{"compound": "Sm2Ru3Ge5", "space_group": "Ibam", "method": "r2SCAN", "real part ε1 of the complex permittivity for 633 nm light": 9.7, "ε2 at 633 nm": 16}
{"compound": "Na4Zn2GeSi", "space_group": "Amm2", "method": "HSE06", "computed band gap [eV]": 0.00}
{"compound": "VW4Al", "space_group": "C2/m", "method": "r2SCAN", "vanadium 3d density of states at the Fermi energy per eV per vanadium atom": 0.76, "tungsten 5d density of states at the Fermi energy per eV per tungsten atom": 0.34, "aluminum 3p density of states at the Fermi energy per eV per aluminum atom": 0.12}
{"compound": "YbPd2Si", "space_group": "Pnma", "method": "r2SCAN", "ε″ (interband, 0.5 eV)": 67, "ε″ (interband, 0.75 eV)": 41, "ε″ (interband, 1 eV)": 31, "ε″ (interband, 1.25 eV)": 24, "ε″ (interband, 1.5 eV)": 20, "ε″ (interband, 2 eV)": 17}
{"compound": "IrAuZn2", "space_group": "P4/mmm", "method": "r2SCAN", "average interband ε₂ between 800 and 2500 nm": 29}
{"compound": "Na2BiInBr6", "space_group": "R3", "method": "r²SCAN+rVV10", "me* in the ab plane [m0]": 1.5, "electron m* (∥ c) [m0]": 1.4}
{"compound": "Hf3Pt2Si3", "space_group": "Cmcm", "method": "r2SCAN", "ρλ along the worst axis [×10⁻¹⁶ Ω m²]": 26.1}
{"compound": "Ca4O3F2", "space_group": "C2/m", "method": "r2SCAN", "me* (16° from [101]) [m0]": 0.46, "electron effective mass along the b axis [m0]": 0.66, "me* (3° from [10−1]) [m0]": 0.67}
{"compound": "Rh6Al5Si", "space_group": "Immm", "method": "r2SCAN", "elastic tensor component C44 [GPa]": 116, "elastic tensor component C55 [GPa]": 139, "elastic tensor component C66 [GPa]": 115}
{"compound": "KMnF4·H2O", "space_group": "C2/c", "method": "r²SCAN+U", "bulk-to-shear modulus ratio": 2.28, "speed of sound (longitudinal) [km/s]": 3.85, "speed of sound (transverse waves) [km/s]": 2.03, "average elastic wave velocity vm [km/s]": 2.27, "TD [K]": 296, "minimal lattice thermal conductivity (k_min) [W/mK]": 0.85}
{"compound": "Ba2CuRuO6", "space_group": "I4/mmm", "system": "Mössbauer hyperfine parameters of 99Ru", "method": "r2SCAN", "chemical isomer shift of Ru relative to ruthenium metal [mm/s]": 0.20, "signed quadrupole coupling constant (QCC) of Ru [mm/s]": -0.46, "main component Vzz of the EFG tensor at Ru [×10²¹ V/m²]": -5.95, "quadrupole asymmetry parameter for ruthenium": 0.00}
{"compound": "C2H5KN3O3PS2", "space_group": "P-1", "method": "r²SCAN+rVV10", "shear modulus μ [GPa]": 9.0, "elastic modulus (E) [GPa]": 22.6, "negative ratio of transverse to axial strain": 0.26, "D_calc [g cm⁻³]": 1.92, "incompressibility K [GPa]": 13.9, "Ranganathan–Ostoja-Starzewski anisotropy index": 2.1}
{"compound": "HfNbMn", "space_group": "I4mm", "method": "r2SCAN", "atomic volume [Å³ per atom]": 16.5}
{"compound": "Y3Ru2Ge7", "space_group": "Cmmm", "method": "r2SCAN", "real part ε1 of the complex permittivity for 633 nm light": 2.0, "ε2 at 633 nm": 21}
{"compound": "CoNi2Cu", "space_group": "Pmmm", "method": "r2SCAN", "Js [T]": 0.87, "spin polarization at the Fermi level [%]": -58}
{"compound": "NdCoGa", "space_group": "Pnma", "method": "r2SCAN", "remark": "4f moments left out", "fractional change in magnetic moment per fractional change in volume": 1.28, "incompressibility K [GPa]": 70.1}
{"compound": "LaNi3Pt2", "space_group": "P6/mmm", "method": "r2SCAN", "mean Bader charge on lanthanum atoms [e]": 1.62, "mean Bader charge on nickel atoms [e]": 0.02, "mean Bader charge on platinum atoms [e]": -0.83}
{"compound": "KCdPuBr6", "space_group": "P-31c", "method": "r²SCAN+rVV10", "E_hull [meV per atom]": 49, "cohesion energy [eV/atom]": 3.27, "D_calc [g cm⁻³]": 4.60, "E_form (SOC) [eV/atom]": -1.610}
{"compound": "NbNiSe3", "space_group": "P2_1/m", "method": "r²SCAN+rVV10", "real part ε1 of the complex permittivity for 633 nm light": 4.1, "ε2 at 633 nm": 13}
{"compound": "Ti6P2N", "space_group": "C2/m", "method": "r2SCAN", "real part ε1 of the complex permittivity for 633 nm light": 2.4, "ε2 at 633 nm": 23}
{"compound": "Zr2NiPdAg2In2", "space_group": "P-4m2", "method": "r2SCAN", "DOS(EF) [per eV per atom]": 0.38}
{"compound": "Rb3Rh2IrSe6", "space_group": "C2/m", "method": "r2SCAN", "atomic volume [Å³ per atom]": 24.1}
{"compound": "Ca2Cr3O8", "space_group": "P-1", "method": "r²SCAN+U", "me* (11° from [01−1]) [m0]": 2.0, "conduction-band effective mass 15° off the bc-plane normal [m0]": 4.8, "me* (9° from [111]) [m0]": 8.8}
{"compound": "Fe2CoGe", "space_group": "P4/mmm", "method": "r2SCAN", "bulk modulus K [GPa]": 146}